Simulation summary

[r2SCAN+rVV10] clean molybdenum (110) surface, reaction InCp → C5H4In* + H* (by C-H scission; InCp = (cyclopentadienyl)indium), lateral cell area: 1.12 nm²: d_TS(C–H) of the bond cleaved in the reaction = 1.50 angstrom, lower limit of the transition-state imaginary frequency = 920 cm⁻¹
[r2SCAN+rVV10] (0001)-oriented GaN with an otherwise H-terminated surface and one Sc in place of the nearest top atom of the same kind that is not bound to the reacting site, reaction CH3* + H* → CH4(g) (recombinative desorption) at two neighbouring top atoms (Ga-CH3 and Ga-H), H-covered to 0.75 monolayer, 1.05 nm² periodic surface cell (remark: the surface rearranged as it relaxed): d(C–H) at the TS (bond formed) = 1.35 angstrom, TS bond length of the Ga–C bond that is cleaved = 2.18 angstrom, TS bond length of the Ga–H bond that is cleaved = 1.97 angstrom, lower bound on the TS imaginary frequency = 1062 cm⁻¹
[r2SCAN+rVV10] clean ruthenium (0001) surface, reaction Hf(OtBu)4 → C16H35HfO4* + H* (by C-H scission; Hf(OtBu)4 = tetrakis(tert-butoxo)hafnium), lateral cell area: 1.57 nm²: d_TS(C–H) of the bond cleaved in the reaction = 1.55 angstrom, lower limit of the transition-state imaginary frequency = 1004 cm⁻¹, ZPE contribution to the energy of the transition state measured from the separated reactants = -0.23 eV
[r2SCAN+rVV10] bare (100) face of TiN, reaction Ru(EtCp)2 → C14H17Ru* + H* (by C-H scission, on the surface's metal atoms; Ru(EtCp)2 = bis(ethylcyclopentadienyl)ruthenium), lateral cell area: 1.16 nm² (remark: crowded by its periodic images): d_TS(C–H) of the bond cleaved in the reaction = 2.07 angstrom, lower limit of the transition-state imaginary frequency = 85 cm⁻¹, ZPE contribution to the energy of the transition state measured from the separated reactants = -0.23 eV
[r2SCAN+rVV10] otherwise uncovered silicon (001) surface with 2×1 periodicity, reaction CH3* + H* → CH4(g) (recombinative desorption) at the two atoms of one dimer (Ge-CH3 and Ge-H), 2.36 nm² slab cell (remark: other bonds change too; the surface rearranged as it relaxed): d(C–H) at the TS (bond formed) = 1.53 angstrom, TS bond length of the Ge–C bond that is cleaved = 2.18 angstrom, TS bond length of the Ge–H bond that is cleaved = 1.97 angstrom, lower bound on the TS imaginary frequency = 1259 cm⁻¹
[r2SCAN+rVV10] clean platinum (111) surface, reaction pyridine → C5H4N* + H* (by C-H scission), lateral cell area: 1.07 nm² (remark: its electronic state is in doubt): d_TS(C–H) of the bond cleaved in the reaction = 1.29 angstrom, lower limit of the transition-state imaginary frequency = 264 cm⁻¹, ZPE contribution to the energy of the transition state measured from the separated reactants = -0.14 eV
[r2SCAN+rVV10] otherwise adsorbate-free β2(2×4) GaAs(001), reaction CH3* + H* → CH4(g) (recombinative desorption) at a threefold atom at the trench's edge and the dimer atom that it bears (Ga-CH3 and As-H), 2.55 nm² slab cell (remark: the surface rearranged as it relaxed): d(C–H) at the TS (bond formed) = 1.59 angstrom, TS bond length of the Ga–C bond that is cleaved = 2.14 angstrom, TS bond length of the As–H bond that is cleaved = 1.81 angstrom, lower bound on the TS imaginary frequency = 1178 cm⁻¹
[r2SCAN+rVV10] Si(100)-(2×1), with one H on each dimer atom, etch step (*Si)2(*SiH)CH + HCl(g) → (*Si)(*SiH)CH2 + *SiCl (HCl breaking the C-Si back bond; C in place of the reacting Si atom), 1.18 nm² cell: C-H distance at the transition state (a bond that the reaction forms) = 1.26 Å, Si-Cl distance at the transition state (a bond that the reaction forms) = 2.84 Å, scissile H–Cl bond length in the transition structure = 1.79 angstrom, scissile C–Si bond length in the transition structure = 2.32 angstrom, TS imaginary frequency (lower bound) = 470 cm⁻¹
[r2SCAN+rVV10] clean tungsten (110) surface, reaction BuCCH → C6H9* + H* (by C-H scission; BuCCH = 1-hexyne), lateral cell area: 1.13 nm²: d_TS(C–H) of the bond cleaved in the reaction = 1.65 angstrom, lower limit of the transition-state imaginary frequency = 1096 cm⁻¹, ZPE contribution to the energy of the transition state measured from the separated reactants = -0.17 eV
[r2SCAN+rVV10] bare WC(0001), ending in W, reaction Ru(EtCp)2 → C14H17Ru* + H* (by C-H scission; Ru(EtCp)2 = bis(ethylcyclopentadienyl)ruthenium), lateral cell area: 0.88 nm² (remark: crowded by its periodic images): d_TS(C–H) of the bond cleaved in the reaction = 1.48 angstrom, lower limit of the transition-state imaginary frequency = 1117 cm⁻¹, ZPE contribution to the energy of the transition state measured from the separated reactants = -0.40 eV
[r2SCAN+rVV10] bare Cu(111), reaction Si(nPr)(OMe)3 → C6H15O3Si* + H* (by C-H scission; Si(nPr)(OMe)3 = trimethoxy(propyl)silane), 1.48 nm² cell: d_TS(C–H) of the bond cleaved in the reaction = 1.71 angstrom, lower limit of the transition-state imaginary frequency = 811 cm⁻¹, ZPE contribution to the energy of the transition state measured from the separated reactants = -0.18 eV
[r2SCAN+rVV10] bare (100) face of TiC, reaction SiMe3(NMe2) → C5H14NSi* + H* (by C-H scission; SiMe3(NMe2) = (dimethylamino)trimethylsilane), lateral cell area: 1.21 nm²: d_TS(C–H) of the bond cleaved in the reaction = 1.57 angstrom, lower limit of the transition-state imaginary frequency = 912 cm⁻¹
[r2SCAN+rVV10] H-covered 2×2 GaN(0001) with adsorbed N adatoms, reaction In(CH3)3(g) + H* → In(CH3)2* + CH4(g) (exchange with a surface group; the molecule's C atom bonds to the surface group's H atom, and the rest of the molecule stays on the surface) at a surface N adatom, 1.05 nm² slab cell: d(C–H) at the TS (bond formed) = 1.44 angstrom, TS bond length of the In–C bond that is cleaved = 2.46 angstrom, TS bond length of the N–H bond that is cleaved = 1.33 angstrom, lower bound on the TS imaginary frequency = 1438 cm⁻¹
[r2SCAN+rVV10] α-cristobalite SiO₂(101) with a single-silanol density of 4.9 × 10^14 cm⁻², etch step (*CH2)2(*O)SiF + H(g) → (*CH2)(*O)SiF• + *CH3 (H• breaking the Si-C back bond, from the C side; CH2 in place of two of the site's O neighbours), lateral cell area of 1.63 nm²: C-H separation at the saddle point (bond formed in the reaction) = 1.43 angstrom, Si-C separation at the saddle point (bond broken in the reaction) = 2.16 angstrom, lower bound on the magnitude of the transition-state imaginary frequency = 1040 cm⁻¹
[r2SCAN+rVV10] otherwise H-covered GaN(0001), with one Al atom in the nearest like top site that isn't bonded to the site, reaction CH3* + H* → CH4(g) (recombinative desorption) at two neighbouring top atoms (Ga-CH3 and Ga-H), H on three top atoms in four, 1.05 nm² cell: d(C–H) at the TS (bond formed) = 1.35 angstrom, TS bond length of the Ga–C bond that is cleaved = 2.19 angstrom, TS bond length of the Ga–H bond that is cleaved = 1.96 angstrom, lower bound on the TS imaginary frequency = 1058 cm⁻¹
[r2SCAN+rVV10] clean cobalt (0001) surface, reaction CoCp2 → C10H9Co* + H* (by C-H scission; CoCp2 = bis(cyclopentadienyl)cobalt), lateral cell area: 0.84 nm²: d_TS(C–H) of the bond cleaved in the reaction = 1.46 angstrom, lower limit of the transition-state imaginary frequency = 853 cm⁻¹
[r2SCAN+rVV10] bare C54-TiSi2(001), reaction Ru(cymene)(chd) → C16H21Ru* + H* (by C-H scission; Ru(cymene)(chd) = (1,3-cyclohexadiene)(p-cymene)ruthenium), 1.57 nm² cell (remark: the slab has a lower form): d_TS(C–H) of the bond cleaved in the reaction = 1.56 angstrom, lower limit of the transition-state imaginary frequency = 638 cm⁻¹, ZPE contribution to the energy of the transition state measured from the separated reactants = -0.20 eV